CuPd2Ni8 in P-1 / r2SCAN / plasma frequency ω_p 5.20 eV / Fermi-surface rms average of v_F 3.39 ×10⁵ m/s / ρ·λ 9.56 ×10⁻¹⁶ Ω m² / smallest intraband plasma frequency 4.93 eV / plasma frequency along the direction where it is highest 5.43 eV / ρλ product along the best axis 8.82 ×10⁻¹⁶ Ω m²
PdNi3Zr4 in Pmm2 / r2SCAN / plasma frequency ω_p 3.39 eV / Fermi-surface rms average of v_F 3.89 ×10⁵ m/s / ρ·λ 17.5 ×10⁻¹⁶ Ω m² / smallest intraband plasma frequency 3.04 eV / plasma frequency along the direction where it is highest 3.89 eV / ρλ product along the best axis 13.2 ×10⁻¹⁶ Ω m²
Cu2YF8 in I422 / r2SCAN / plasma frequency ω_p 0.78 eV / Fermi-surface rms average of v_F 0.69 ×10⁵ m/s / ρ·λ 60.8 ×10⁻¹⁶ Ω m² / smallest intraband plasma frequency 0.67 eV / plasma frequency along the direction where it is highest 0.97 eV / ρλ product along the best axis 39.8 ×10⁻¹⁶ Ω m²
ZrIrB4 in Pbam / r2SCAN / plasma frequency ω_p 3.10 eV / Fermi-surface rms average of v_F 3.22 ×10⁵ m/s / ρ·λ 18.8 ×10⁻¹⁶ Ω m² / smallest intraband plasma frequency 2.91 eV / plasma frequency along the direction where it is highest 3.33 eV / ρλ product along the best axis 15.8 ×10⁻¹⁶ Ω m²
Zn2Co3Mn in Cmmm / r2SCAN / plasma frequency ω_p 4.40 eV / Fermi-surface rms average of v_F 3.62 ×10⁵ m/s / ρ·λ 12.3 ×10⁻¹⁶ Ω m² / smallest intraband plasma frequency 3.97 eV / plasma frequency along the direction where it is highest 5.00 eV / ρλ product along the best axis 9.93 ×10⁻¹⁶ Ω m²
LaZn4 in Cmcm / r2SCAN / plasma frequency ω_p 3.82 eV / Fermi-surface rms average of v_F 4.59 ×10⁵ m/s / ρ·λ 17.3 ×10⁻¹⁶ Ω m² / smallest intraband plasma frequency 3.54 eV / plasma frequency along the direction where it is highest 4.28 eV / ρλ product along the best axis 14.0 ×10⁻¹⁶ Ω m²
Sc4Rh2PdAu in R-3m / r2SCAN / plasma frequency ω_p 5.77 eV / Fermi-surface rms average of v_F 6.30 ×10⁵ m/s / ρ·λ 9.56 ×10⁻¹⁶ Ω m² / smallest intraband plasma frequency 5.75 eV / plasma frequency along the direction where it is highest 5.79 eV / ρλ product along the best axis 9.51 ×10⁻¹⁶ Ω m²
Ag5PdCa6 in Cmmm / r2SCAN / plasma frequency ω_p 5.68 eV / Fermi-surface rms average of v_F 6.38 ×10⁵ m/s / ρ·λ 11.0 ×10⁻¹⁶ Ω m² / smallest intraband plasma frequency 5.60 eV / plasma frequency along the direction where it is highest 5.75 eV / ρλ product along the best axis 10.8 ×10⁻¹⁶ Ω m²
Ga8Ca in I4/mmm / r2SCAN / plasma frequency ω_p 6.44 eV / Fermi-surface rms average of v_F 9.70 ×10⁵ m/s / ρ·λ 12.3 ×10⁻¹⁶ Ω m² / smallest intraband plasma frequency 5.88 eV / plasma frequency along the direction where it is highest 7.44 eV / ρλ product along the best axis 9.85 ×10⁻¹⁶ Ω m²
TiTa5C3 in C2/m / r2SCAN / plasma frequency ω_p 4.12 eV / Fermi-surface rms average of v_F 4.66 ×10⁵ m/s / ρ·λ 14.3 ×10⁻¹⁶ Ω m² / smallest intraband plasma frequency 3.39 eV / plasma frequency along the direction where it is highest 5.01 eV / ρλ product along the best axis 9.93 ×10⁻¹⁶ Ω m²
MnPdAuZn in I-4m2 / r2SCAN / plasma frequency ω_p 5.41 eV / Fermi-surface rms average of v_F 7.59 ×10⁵ m/s / ρ·λ 13.6 ×10⁻¹⁶ Ω m² / smallest intraband plasma frequency 5.33 eV / plasma frequency along the direction where it is highest 5.44 eV / ρλ product along the best axis 13.4 ×10⁻¹⁶ Ω m²
AuPtPd2Mg4 in R-3m / r2SCAN / plasma frequency ω_p 7.35 eV / Fermi-surface rms average of v_F 10.1 ×10⁵ m/s / ρ·λ 9.48 ×10⁻¹⁶ Ω m² / smallest intraband plasma frequency 7.25 eV / plasma frequency along the direction where it is highest 7.40 eV / ρλ product along the best axis 9.37 ×10⁻¹⁶ Ω m²
MnLi5I8 in Cmmm / r²SCAN+U+rVV10 / plasma frequency ω_p 0.40 eV / Fermi-surface rms average of v_F 0.88 ×10⁵ m/s / ρ·λ 303 ×10⁻¹⁶ Ω m² / smallest intraband plasma frequency 0.37 eV / plasma frequency along the direction where it is highest 0.43 eV / ρλ product along the best axis 283 ×10⁻¹⁶ Ω m²
Sn3InPt2Ba2 in Cm / r2SCAN / plasma frequency ω_p 3.90 eV / Fermi-surface rms average of v_F 6.62 ×10⁵ m/s / ρ·λ 22.1 ×10⁻¹⁶ Ω m² / smallest intraband plasma frequency 3.17 eV / plasma frequency along the direction where it is highest 4.33 eV / ρλ product along the best axis 18.2 ×10⁻¹⁶ Ω m²
Y2NbPt3Si4 in P-4m2 / r2SCAN / plasma frequency ω_p 3.15 eV / Fermi-surface rms average of v_F 4.67 ×10⁵ m/s / ρ·λ 26.8 ×10⁻¹⁶ Ω m² / smallest intraband plasma frequency 1.18 eV / plasma frequency along the direction where it is highest 3.77 eV / ρλ product along the best axis 18.8 ×10⁻¹⁶ Ω m²
IrPd5Zn6 in Cmmm / r2SCAN / plasma frequency ω_p 5.51 eV / Fermi-surface rms average of v_F 7.74 ×10⁵ m/s / ρ·λ 13.9 ×10⁻¹⁶ Ω m² / smallest intraband plasma frequency 5.26 eV / plasma frequency along the direction where it is highest 5.80 eV / ρλ product along the best axis 12.2 ×10⁻¹⁶ Ω m²
Ir6CoB3 in P21/m / r2SCAN / plasma frequency ω_p 4.05 eV / Fermi-surface rms average of v_F 4.23 ×10⁵ m/s / ρ·λ 14.1 ×10⁻¹⁶ Ω m² / smallest intraband plasma frequency 1.55 eV / plasma frequency along the direction where it is highest 6.13 eV / ρλ product along the best axis 6.53 ×10⁻¹⁶ Ω m²
ZnAu3Pd2 in P-1 / r2SCAN / plasma frequency ω_p 6.32 eV / Fermi-surface rms average of v_F 8.90 ×10⁵ m/s / ρ·λ 11.5 ×10⁻¹⁶ Ω m² / smallest intraband plasma frequency 5.77 eV / plasma frequency along the direction where it is highest 6.96 eV / ρλ product along the best axis 9.83 ×10⁻¹⁶ Ω m²
Ru5Nb4Sc in P4/mmm / r2SCAN / plasma frequency ω_p 4.24 eV / Fermi-surface rms average of v_F 3.47 ×10⁵ m/s / ρ·λ 10.9 ×10⁻¹⁶ Ω m² / smallest intraband plasma frequency 2.73 eV / plasma frequency along the direction where it is highest 4.82 eV / ρλ product along the best axis 8.44 ×10⁻¹⁶ Ω m²
Y6C2OS3 in C2/m / r2SCAN / plasma frequency ω_p 4.09 eV / Fermi-surface rms average of v_F 6.74 ×10⁵ m/s / ρ·λ 20.4 ×10⁻¹⁶ Ω m² / smallest intraband plasma frequency 3.82 eV / plasma frequency along the direction where it is highest 4.25 eV / ρλ product along the best axis 18.9 ×10⁻¹⁶ Ω m²
NiCoBaGe2 in I-4m2 / r2SCAN / plasma frequency ω_p 2.86 eV / Fermi-surface rms average of v_F 4.01 ×10⁵ m/s / ρ·λ 26.4 ×10⁻¹⁶ Ω m² / smallest intraband plasma frequency 1.72 eV / plasma frequency along the direction where it is highest 3.28 eV / ρλ product along the best axis 20.6 ×10⁻¹⁶ Ω m²
Sc2Mo4Ni3C3 in C2/c / r2SCAN / plasma frequency ω_p 2.21 eV / Fermi-surface rms average of v_F 1.91 ×10⁵ m/s / ρ·λ 20.6 ×10⁻¹⁶ Ω m² / smallest intraband plasma frequency 1.95 eV / plasma frequency along the direction where it is highest 2.38 eV / ρλ product along the best axis 18.0 ×10⁻¹⁶ Ω m²
PrAgPb in P63mc / r2SCAN / plasma frequency ω_p 1.58 eV / Fermi-surface rms average of v_F 4.30 ×10⁵ m/s / ρ·λ 104 ×10⁻¹⁶ Ω m² / smallest intraband plasma frequency 1.10 eV / plasma frequency along the direction where it is highest 1.77 eV / ρλ product along the best axis 88.6 ×10⁻¹⁶ Ω m²
ScMn2Tl3Te6 in C2/m / r²SCAN+rVV10 / plasma frequency ω_p 2.44 eV / Fermi-surface rms average of v_F 4.17 ×10⁵ m/s / ρ·λ 38.3 ×10⁻¹⁶ Ω m² / smallest intraband plasma frequency 2.22 eV / plasma frequency along the direction where it is highest 2.75 eV / ρλ product along the best axis 29.8 ×10⁻¹⁶ Ω m²
AlZr6N in R-3 / r2SCAN / plasma frequency ω_p 2.73 eV / Fermi-surface rms average of v_F 2.57 ×10⁵ m/s / ρ·λ 17.7 ×10⁻¹⁶ Ω m² / smallest intraband plasma frequency 2.51 eV / plasma frequency along the direction where it is highest 3.11 eV / ρλ product along the best axis 12.9 ×10⁻¹⁶ Ω m²
BiAlAsO6 in P-31c / r2SCAN / plasma frequency ω_p 2.72 eV / Fermi-surface rms average of v_F 3.75 ×10⁵ m/s / ρ·λ 26.7 ×10⁻¹⁶ Ω m² / smallest intraband plasma frequency 2.45 eV / plasma frequency along the direction where it is highest 3.18 eV / ρλ product along the best axis 20.8 ×10⁻¹⁶ Ω m²
Heusler Ni2MnGe in Fm-3m / r2SCAN / plasma frequency ω_p 6.16 eV / Fermi-surface rms average of v_F 5.80 ×10⁵ m/s / ρ·λ 8.17 ×10⁻¹⁶ Ω m² / current spin polarisation P 54 %
Pd2La2GeAs in P-6m2 / r2SCAN / plasma frequency ω_p 3.06 eV / Fermi-surface rms average of v_F 3.79 ×10⁵ m/s / ρ·λ 24.8 ×10⁻¹⁶ Ω m² / smallest intraband plasma frequency 1.20 eV / plasma frequency along the direction where it is highest 3.65 eV / ρλ product along the best axis 19.2 ×10⁻¹⁶ Ω m²
Al4Ga3CuLa2 in P-4m2 / r2SCAN / plasma frequency ω_p 2.87 eV / Fermi-surface rms average of v_F 5.02 ×10⁵ m/s / ρ·λ 35.5 ×10⁻¹⁶ Ω m² / smallest intraband plasma frequency 2.01 eV / plasma frequency along the direction where it is highest 3.22 eV / ρλ product along the best axis 29.3 ×10⁻¹⁶ Ω m²
Mn2PdCuSb2 in R3m / r2SCAN / plasma frequency ω_p 4.46 eV / Fermi-surface rms average of v_F 8.80 ×10⁵ m/s / ρ·λ 22.7 ×10⁻¹⁶ Ω m² / smallest intraband plasma frequency 4.40 eV / plasma frequency along the direction where it is highest 4.48 eV / ρλ product along the best axis 22.0 ×10⁻¹⁶ Ω m²
Pd8SbAs2 in C2/m / r2SCAN / plasma frequency ω_p 3.93 eV / Fermi-surface rms average of v_F 5.44 ×10⁵ m/s / ρ·λ 18.5 ×10⁻¹⁶ Ω m² / smallest intraband plasma frequency 3.42 eV / plasma frequency along the direction where it is highest 4.39 eV / ρλ product along the best axis 16.1 ×10⁻¹⁶ Ω m²
BiLa7Sb2N2 in I4/mmm / r²SCAN+rVV10 / plasma frequency ω_p 3.24 eV / Fermi-surface rms average of v_F 3.50 ×10⁵ m/s / ρ·λ 18.6 ×10⁻¹⁶ Ω m² / smallest intraband plasma frequency 1.51 eV / plasma frequency along the direction where it is highest 3.82 eV / ρλ product along the best axis 13.5 ×10⁻¹⁶ Ω m²